Simulation summary

| crystal | symmetry | system | expt. | theory | remark | result |
|---|---|---|---|---|---|---|
| SnS2 | Pa-3 | - | SnS2 (P-3m1): formation enthalpy = -40 kcal/mol (298 K) | r2SCAN+rVV10 | - | E_f -0.29 eV/atom |
| Hg2BeTe3 | Cmc21 | temperature: 300, mass of: Te, mass: 32.1 | - | Boltzmann equation in r2SCAN, with Te's mass set to 32.1 | - | κl,avg (300 K, BTE, r2SCAN, mass of one element modified) 0.76 W/m·K; r2SCAN Boltzmann-transport lattice thermal conductivity κl along the best-conducting direction at 300 K after mass substitution on one element 0.97 W/m·K; smallest principal component of the lattice thermal conductivity tensor at 300 K from the Boltzmann transport equation with r²SCAN and a modified mass for one element 0.62 W/m·K; κL,max/κL,min at 300 K (r²SCAN, BTE, mass of one element modified) 1.57; isotopically pure average lattice thermal conductivity at 300 K (r2SCAN, BTE, one element's mass changed) 0.76 W/m·K; average frequency-normalised phonon broadening at 300 K from Boltzmann transport in r2SCAN with a modified mass for one element 4.70 % |
| In2GeTe | I-42d | carriers: electrons | - | HSE06 with spin-orbit coupling where it matters, over all directions | - | effective mass of electrons 0.03 m_0 |
| BaLa2O4 | Pnma | - | - | DD-r2SCANH with spin-orbit coupling | - | calculated VBM–CBM gap 5.43 eV |
| Cu2Ga2SeS3 | C2 | - | - | Boltzmann equation in r2SCAN | - | r2SCAN BTE coherent share of κ_lat at 300 K 1.41 %; ratio of κL in the most conductive direction to that in the least conductive at 300 K (Boltzmann transport, r²SCAN) 1.18; lattice thermal conductivity along the least conductive direction at 300 K (BTE, r2SCAN) 8.33 W/m·K; mean fractional phonon linewidth at T = 300 K from r²SCAN Boltzmann transport calculations 2.53 %; κl,avg at T = 300 K (r²SCAN) 9.12 W/m·K |
| AlSiP3 | Pnma | (001) surface plane | - | DFT (r2SCAN) | - | ionization potential (IP) 5.33 eV |
| normal spinel CoGa2O4 | - | - | - | DFT (r2SCAN) | - | maximum local magnetic moment 2.45 Bohr magnetons; spontaneous magnetization 0.00 T; FM stabilisation energy against the most favourable competing order -14 meV per magnetic atom |
| Ti3MnB4 | Pmmm | - | - | DFT (r2SCAN) | the magnetic order is undecided | maximum local magnetic moment 0.94 Bohr magnetons; spontaneous magnetization 0.00 T; spin polarization ratio at the Fermi energy (absolute value) 0.00 %; FM stabilisation energy against the most favourable competing order -4 meV per magnetic atom |